Calculated properties

formula & system & functional & remark & mean anion shift relative to the cation sublattice [Å] & path-averaged effective charge of an anion [e] \\
\hline
In and Gd co-doped wurtzite AlN (8.33% and 8.33% of cation sites, respectively) & zero external stress, single Al$_{40}$In$_{4}$Gd$_{4}$N$_{48}$ SQS cell, concerted ferroelectric switching via layered hexagonal geometry & r²SCAN+rVV10 & - & 1.195 & -2.97 \\
Ca and Zr co-doped wurtzite AlN (16.7% and 16.7% of cation sites, respectively) & biaxially strained (+1%) (0001) film, single Al$_{32}$Ca$_{8}$Zr$_{8}$N$_{48}$ SQS, coherent polarization reversal through the layered hexagonal phase & r²SCAN+rVV10 & - & 1.056 & -3.06 \\
Ca and Ti co-doped wurtzite Al$_{0.67}$Sc$_{0.33}$N (4.17% and 4.17% of cation sites, respectively) & zero external stress, single Al$_{28}$Sc$_{16}$Ti$_{2}$Ca$_{2}$N$_{48}$ SQS cell, concerted ferroelectric switching via layered hexagonal geometry & r²SCAN+rVV10 & - & 1.024 & -3.06 \\
wurtzite Al0.75Sc0.25N with Ca on 2.08% of the cation sites and Si on 2.08% of the cation sites & stress-free, one quasi-random Al34Sc12SiCaN48 cell, uniform polarization reversal through the layered hexagonal structure & r²SCAN+rVV10 & - & 1.105 & -3.00 \\
polar orthorhombic (Pca21) HfO$_{2}$ with Sr on 3.12% of the cation sites and Ta on 6.25% of the cation sites & zero stress, single Hf$_{29}$Ta$_{2}$SrO$_{64}$ SQS, homogeneous polarization switching via the tetragonal phase & r²SCAN+rVV10 & - & 0.574 & -1.95 \\
wurtzite GaN with Sr on 4.17% of the cation sites and Zr on 4.17% of the cation sites & stress-free, one quasi-random Ga44Sr2Zr2N48 cell, uniform polarization reversal through the layered hexagonal structure & r²SCAN+rVV10 & - & 1.267 & -2.98 \\
ZrO$_{2}$ in the polar orthorhombic (Pca2₁) phase with anion-site C (1.56%) and compensating vacancies on 1.56% of the O sites & Zr$_{32}$CO$_{62}$ simulation cell under stress-free conditions, homogeneous 180° switching with the roles of the ferroelectric and spacer layers reversed & r²SCAN+rVV10 & - & 0.516 & -2.00 \\
Hf$_{0.75}$Zr$_{0.25}$O$_{2}$ (Pca2₁) doped with Ge at 6.25% of the cation sublattice & stress-free, one Hf$_{23}$Zr$_{7}$Ge$_{2}$O$_{64}$ SQS, homogeneous ferroelectric reversal, oxygen shifting across the cation planes via the Pbcm phase & r²SCAN+rVV10 & - & 0.783 & -2.05 \\
polar orthorhombic (Pca21) ZrO2 with Ba on 6.25% of the cation sites and compensating vacancies on 3.12% of the O sites & (001) film at +2% biaxial strain, one quasi-random Zr30Ba2O62 cell, uniform polarization reversal with oxygen crossing the cation planes, through Pbcm & r²SCAN+rVV10 & - & 0.710 & -2.08 \\
Hf$_{0.75}$Zr$_{0.25}$O$_{2}$ (Pca2₁) doped with Si at 3.12% of the cation sublattice & no applied stress, Hf$_{23}$Zr$_{8}$SiO$_{64}$ quasirandom supercell (one configuration), homogeneous reversal via polar-spacer layer interchange & r²SCAN+rVV10 & - & 0.521 & -1.94 \\
Mg and Zr co-doped wurtzite AlN (16.7% and 16.7% of cation sites, respectively) & biaxially strained (-3%) (0001) film, single Al$_{32}$Mg$_{8}$Zr$_{8}$N$_{48}$ SQS, coherent polarization reversal through the layered hexagonal phase & r²SCAN+rVV10 & - & 1.265 & -2.91 \\
polar orthorhombic (Pca21) HfO2 with Nd on 6.25% of the cation sites and compensating vacancies on 1.56% of the O sites & (111) film at 0% biaxial strain, one quasi-random Hf30Nd2O63 cell, uniform polarization reversal through the tetragonal structure & r²SCAN+rVV10 & the tetragonal structure is distorted & 0.535 & -1.94 \\
Ca and Ti co-doped wurtzite AlN (16.7% and 16.7% of cation sites, respectively) & biaxially strained (-2%) (0001) film, single Al$_{32}$Ca$_{8}$Ti$_{8}$N$_{48}$ SQS, coherent polarization reversal through the layered hexagonal phase & r²SCAN+rVV10 & - & 1.242 & -2.96 \\
polar orthorhombic (Pca21) ZrO$_{2}$ with Y on 6.25% of the cation sites and Mo on 3.12% of the cation sites & zero stress, single Zr$_{29}$Y$_{2}$MoO$_{64}$ SQS, homogeneous polarization switching via the tetragonal phase & r²SCAN+rVV10 & - & 0.566 & -1.97 \\
polar orthorhombic (Pca21) HfO2 with Be on 3.12% of the cation sites and compensating vacancies on 1.56% of the O sites & (111) film at -2% biaxial strain, one quasi-random Hf31BeO63 cell, uniform polarization reversal with oxygen crossing the cation planes, through Pbcm & r²SCAN+rVV10 & - & 0.685 & -2.03 \\
wurtzite-structure Al$_{0.75}$Sc$_{0.25}$N with 6.25% cation-site occupancy by silicon and 2.08% charge-compensating metal-site vacancies & biaxially strained (-3%) (0001) film, single Al$_{32}$Sc$_{12}$Si$_{3}$N$_{48}$ SQS, coherent polarization reversal through the layered hexagonal phase & r²SCAN+rVV10 & - & 1.226 & -2.91 \\
wurtzite AlN with Sr on 4.17% of the cation sites and Ge on 4.17% of the cation sites & stress-free, one quasi-random Al44Sr2Ge2N48 cell, uniform polarization reversal through the layered hexagonal structure & r²SCAN+rVV10 & - & 1.191 & -2.97 \\
Be and Sn co-doped wurtzite AlN (16.7% and 16.7% of cation sites, respectively) & zero external stress, single Al$_{32}$Be$_{8}$Sn$_{8}$N$_{48}$ SQS cell, concerted ferroelectric switching via layered hexagonal geometry & r²SCAN+rVV10 & - & 1.198 & -2.96 \\
Pca2₁ Hf$_{0.5}$Zr$_{0.5}$O$_{2}$ with 3.12% Sc on cation sites and 1.56% H on anion sites & stress-free, one Zr$_{16}$Hf$_{15}$ScO$_{63}$H SQS, homogeneous ferroelectric reversal, oxygen shifting across the cation planes via the Pbcm phase & r²SCAN+rVV10 & - & 0.698 & -2.00 \\
vacancy-compensated Sc-doped Pca2₁ Hf$_{0.5}$Zr$_{0.5}$O$_{2}$, Sc on 12.5% of cation sites and vacancies on 3.12% of O sites & (001) film, 0% biaxial strain, Hf$_{14}$Zr$_{14}$Sc$_{4}$O$_{62}$ SQS cell, homogeneous polarization switching with polar and spacer layers interchanged & r²SCAN+rVV10 & - & 0.447 & -1.97 \\
vacancy-compensated Er-doped Pca2₁ HfO$_{2}$, Er on 6.25% of cation sites and vacancies on 1.56% of O sites & (001)-oriented film at 0% epitaxial strain, biaxial, one Hf$_{30}$Er$_{2}$O$_{63}$ special quasirandom structure, uniform switching through the Pbcm phase, oxygen ions passing through the cation planes & r²SCAN+rVV10 & - & 0.702 & -2.03 \\
polar orthorhombic (Pca21) Hf$_{0.5}$Zr$_{0.5}$O$_{2}$ & (101) film, -3% biaxial strain, Hf$_{16}$Zr$_{16}$O$_{64}$ SQS cell, homogeneous polarization switching with polar and spacer layers interchanged & r²SCAN+rVV10 & - & 0.614 & -1.98 \\
polar orthorhombic (Pca21) ZrO$_{2}$ with Ba on 6.25% of the cation sites and W on 6.25% of the cation sites & no applied stress, Zr$_{28}$Ba$_{2}$W$_{2}$O$_{64}$ quasirandom supercell (one configuration), homogeneous reversal via polar-spacer layer interchange & r²SCAN+rVV10 & - & 0.531 & -1.98 \\
polar orthorhombic (Pca21) Hf$_{0.5}$Zr$_{0.5}$O$_{2}$ with Sr on 6.25% of the cation sites and Nb on 12.5% of the cation sites & stress-free, one Hf$_{13}$Zr$_{13}$Nb$_{4}$Sr$_{2}$O$_{64}$ SQS, homogeneous ferroelectric reversal, oxygen shifting across the cation planes via the Pbcm phase & r²SCAN+rVV10 & - & 0.762 & -2.01 \\
Zn and Hf co-doped wurtzite AlN (8.33% and 8.33% of cation sites, respectively) & biaxially strained (-3%) (0001) film, single Al$_{40}$Zn$_{4}$Hf$_{4}$N$_{48}$ SQS, coherent polarization reversal through the layered hexagonal phase & r²SCAN+rVV10 & - & 1.275 & -2.90 \\
vacancy-compensated Sr-doped Pca2₁ HfO$_{2}$, Sr on 6.25% of cation sites and vacancies on 3.12% of O sites & (111) film, 0% biaxial strain, Hf$_{30}$Sr$_{2}$O$_{62}$ SQS cell, homogeneous polarization switching with polar and spacer layers interchanged & r²SCAN+rVV10 & - & 0.514 & -1.95 \\
vacancy-compensated Lu-doped Pca2₁ HfO$_{2}$, Lu on 6.25% of cation sites and vacancies on 1.56% of O sites & (001)-oriented film at -2% epitaxial strain, biaxial, one Hf$_{30}$Lu$_{2}$O$_{63}$ special quasirandom structure, uniform switching through the Pbcm phase, oxygen ions passing through the cation planes & r²SCAN+rVV10 & - & 0.694 & -1.98 \\
Hf$_{0.5}$Zr$_{0.5}$O$_{2}$ in the polar orthorhombic (Pca2₁) phase with anion-site N (3.12%) and compensating vacancies on 1.56% of the O sites & (001)-oriented film at -2% epitaxial strain, biaxial, one Hf$_{16}$Zr$_{16}$O$_{61}$N$_{2}$ special quasirandom structure, uniform switching through the Pbcm phase, oxygen ions passing through the cation planes & r²SCAN+rVV10 & - & 0.701 & -1.96 \\
polar orthorhombic (Pca21) Hf$_{0.5}$Zr$_{0.5}$O$_{2}$ with Y on 6.25% of the cation sites and Ta on 6.25% of the cation sites & (001)-oriented film at +2% epitaxial strain, biaxial, one Hf$_{14}$Zr$_{14}$Y$_{2}$Ta$_{2}$O$_{64}$ special quasirandom structure, uniform switching through the Pbcm phase, oxygen ions passing through the cation planes & r²SCAN+rVV10 & - & 0.735 & -2.09 \\
non-centrosymmetric orthorhombic Pca21 ZrO$_{2}$ with S on 6.25% of the anion positions & uniform P → −P switching, O through the cation planes via Pbcm, unstressed Zr$_{32}$O$_{60}$S$_{4}$ cell & r²SCAN+rVV10 & - & 0.544 & -2.06 \\
polar orthorhombic (Pca21) ZrO2 with La on 6.25% of the cation sites and Ta on 6.25% of the cation sites & (001) film at -2% biaxial strain, one quasi-random Zr28La2Ta2O64 cell, uniform polarization reversal through the tetragonal structure & r²SCAN+rVV10 & - & 0.586 & -2.05 \\